formula & system & functional & length of the shortest adsorbate-to-surface Ti-N bond [angstrom] \\
\hline
TiCl4 adsorbate on a clean ZrN(100) substrate & intact molecule, surface coverage 0.73 nm^-2 & vdW-DF2 & 2.05 \\